{"formula": "PtAg3Zn4", "sg": "P4/mmm", "xc": "PBEsol", "lowest optical phonon at the zone centre (negative if imaginary) [cm⁻¹]": 49.46}
{"formula": "HfTiNb6", "sg": "Cmmm", "case": "tungsten atom occupying a niobium lattice site (W(Nb)) (next to 2 Hf, 10 Nb and 2 Ti), 1 in every 24 substituted", "xc": "r2SCAN", "lattice constant a [Å]": 6.613, "lattice constant b [Å]": 9.447, "lattice constant c [Å]": 4.671, "mean distance from the doped site to its 14 nearest neighbours [Å]": 3.041, "change in volume per atom [%]": -0.367}